Computed values

Ti₂NiF₉ [P3̄m1] by CHGNet 0.3.0 (machine-learned potential) => Voigt–Reuss–Hill shear modulus 32.90 GPa, VRH Young's modulus 88.10 GPa, elastic constant C11 132.4 GPa, elastic constant C12 58.46 GPa, elastic constant C13 80.85 GPa, elastic constant C33 115.6 GPa
HgMg₃Se₃Te [P3m1] by r2SCAN meta-GGA => directional harmonic mean hole mass ⟨1/mh*⟩⁻¹ 0.288 m_0
YNiGe₂ [Cmcm], biaxial ε∥ = +2%, (010) plane by DFT (PBEsol) => volume per atom 17.6 Å3/atom
rock salt HgO [Fm3̄m], initialized in the I4/mmm phase by DFT (PBEsol) (remark: doubtful) => refractive index n (λ = 193 nm) 1.532; vs experimental value: HgO (Pnma): refractive index = 2.5 (293 K)